zinc-blende AlAs
functional: GW (G0W0 from PBE)
calculated energy band gap: 1.95 eV
expt.: band gap = 2.16 eV (298 K)

GaTe, nanosheet
functional: HSE06@PBE
calculated energy band gap: 2.13 eV